First-principles data

## TiCu7Al5 [C2], Si-on-Al substitution (Si_Al) (next to 6 Cu), sublattice concentration 1/10
r2SCAN results
a-axis lattice constant: 9.651 Å
b lattice parameter: 8.441 Å
length of lattice vector c: 4.856 Å
⟨d⟩ from the doped site to its 6 NNs: 2.423 Å
volume change per atom: -0.764 %

## RbMgSbBr6 [P312], Cl-on-Br substitution (Cl_Br), x_Cl = 5.56%
HSE06 results
a-axis lattice constant: 7.122 Å
length of lattice vector c: 7.698 Å
⟨d⟩ from the doped site to its 2 NNs: 2.597 Å
volume change per atom: -0.856 %

## breathing pyrochlore CuInCr4S8, Cl-on-S substitution (Cl_S) (next to 3 Cr and 1 In), sublattice concentration 1/16
r2SCAN results
a-axis lattice constant: 10.13 Å
⟨d⟩ from the doped site to its 4 NNs: 2.597 Å
volume change per atom: 1.081 %

## Si4C3Ge [Pmn21]
r2SCAN results
a-axis lattice constant: 3.202 Å
b lattice parameter: 5.782 Å
length of lattice vector c: 10.81 Å

## Ti2Co6B [Fm-3m], Ru-on-Co substitution (Ru_Co), sublattice concentration 1/24
r2SCAN results
remark: doubtful
a-axis lattice constant: 7.324 Å
average distance from the dopant atom to the nearest neighboring atom: 2.007 Å
volume change per atom: 1.366 %

## ScCuSe2 [P2/m]
PBEsol results
a-axis lattice constant: 6.233 Å
b lattice parameter: 3.863 Å
length of lattice vector c: 6.648 Å
β (conventional cell): 90.93 °

## B2 PdCu [Pm-3m], Ta substituting for Cu, 1 in 16
r2SCAN results
a-axis lattice constant: 2.993 Å
⟨d⟩ from the doped site to its 8 NNs: 2.598 Å
volume change per atom: 1.304 %

## PdAgF4 [C2/c], Se-on-F substitution (Se_F) (2-fold site), sublattice concentration 1/16
r2SCAN results
a-axis lattice constant: 7.212 Å
b lattice parameter: 10.99 Å
length of lattice vector c: 5.686 Å
⟨d⟩ from the doped site to its 2 NNs: 2.369 Å
volume change per atom: 7.921 %

## IrGe4 [P3121], Bi substituting for Ge (site 2 of 3), 1 in 24
r2SCAN results
a-axis lattice constant: 6.282 Å
length of lattice vector c: 7.851 Å
⟨d⟩ from the doped site to its 4 NNs: 2.764 Å
volume change per atom: 2.343 %

## MgGa2SnN4 [I-42m], Nb substituting for Sn, 1 in 4
r2SCAN results
a-axis lattice constant: 4.658 Å
length of lattice vector c: 9.337 Å
⟨d⟩ from the doped site to its 4 NNs: 1.967 Å
volume change per atom: 0.452 %

## V3MnIr4 [Cmmm], Ru-on-Ir substitution (Ru_Ir) (site 2 of 2), sublattice concentration 1/16
PBEsol results
a-axis lattice constant: 7.179 Å
b lattice parameter: 7.682 Å
length of lattice vector c: 3.842 Å
⟨d⟩ from the doped site to its 12 NNs: 2.660 Å
volume change per atom: -0.114 %

## Sr4Ti4O11 [Pmm2]
r2SCAN results
a-axis lattice constant: 5.542 Å
b lattice parameter: 7.805 Å
length of lattice vector c: 5.545 Å

## Sc4GaAl3N8 [Cm], Y substituting for Sc (site 4 of 4), 1 in 8
r2SCAN results
a-axis lattice constant: 11.55 Å
b lattice parameter: 3.358 Å
length of lattice vector c: 11.56 Å
⟨d⟩ from the doped site to its 4 NNs: 2.204 Å
volume change per atom: 2.043 %

## Mg3Y3Ir2Au [P-62m]
r2SCAN results
a-axis lattice constant: 7.357 Å
length of lattice vector c: 4.041 Å
density ρ: 8.074 g/cm3
⟨d_NN⟩: 2.838 Å
average distance between Y and its 11 nearest neighbours: 3.164 Å

## MoSCl3 [P-1], O substituting for Cl (site 2 of 3), 1 in 24
r²SCAN+D3(BJ) results
a-axis lattice constant: 6.382 Å
b lattice parameter: 8.881 Å
length of lattice vector c: 9.583 Å
⟨d⟩ from the doped site to its 2 NNs: 1.948 Å
volume change per atom: -0.903 %

## TiW2NbO8 [Cmm2]
r2SCAN results
a-axis lattice constant: 6.749 Å
b lattice parameter: 6.874 Å
length of lattice vector c: 5.760 Å
density ρ: 7.910 g/cm3
⟨d_NN⟩: 1.953 Å
minimum nearest-neighbour distance: 1.914 Å

## Ag5ZnIn [P4/mmm], Sn substituting for In, 1 in 4
r2SCAN results
a-axis lattice constant: 4.257 Å
length of lattice vector c: 7.140 Å
⟨d⟩ from the doped site to its 12 NNs: 2.980 Å
volume change per atom: 0.314 %

## TiVO4 [Pca2_1], Cr-on-vanadium substitution (Cr_V), x_Cr = 12.5%
HSE06 results
remark: doubtful: the cells may differ in a second way, such as a distortion that only some of them made, so their differences needn't come from the stated change
a-axis lattice constant: 5.099 Å
b lattice parameter: 5.395 Å
length of lattice vector c: 9.101 Å
⟨d⟩ from the doped site to its 6 NNs: 1.967 Å
volume change per atom: 0.411 %

## CoPd5 [R32]
PBEsol results
a-axis lattice constant: 4.687 Å
length of lattice vector c: 13.32 Å

## Pb2SnSe2Te [P3m1], Bi-on-Sn substitution (Bi_Sn), sublattice concentration 1/4
r2SCAN results
a-axis lattice constant: 4.443 Å
length of lattice vector c: 10.75 Å
⟨d⟩ from the doped site to its 6 NNs: 3.096 Å
volume change per atom: 0.400 %

## normal spinel magnesium aluminate, Zn-on-Al substitution (Zn_Al), sublattice concentration 1/16
r2SCAN results
a-axis lattice constant: 8.108 Å
⟨d⟩ from the doped site to its 6 NNs: 2.035 Å
volume change per atom: 0.868 %

## Rh7Co [Fm-3m], Ni-on-Co substitution (Ni_Co), sublattice concentration 1/4
r2SCAN results
remark: not the ground state
a-axis lattice constant: 7.558 Å
⟨d⟩ from the doped site to its 12 NNs: 2.675 Å
volume change per atom: -0.126 %

## Sr2Pt4Zn3Ga [C222], Au-on-Zn substitution (Au_Zn) (4-fold site), sublattice concentration 1/9
r2SCAN results
a-axis lattice constant: 6.073 Å
b lattice parameter: 6.123 Å
length of lattice vector c: 10.55 Å
⟨d⟩ from the doped site to its 4 NNs: 2.685 Å
volume change per atom: 0.826 %

## Y3PAs2 [Immm]
r2SCAN results
a-axis lattice constant: 4.083 Å
b lattice parameter: 5.780 Å
length of lattice vector c: 12.26 Å
density ρ: 5.139 g/cm3
⟨d_NN⟩: 2.873 Å
average distance between Y and its 6 nearest neighbours: 2.889 Å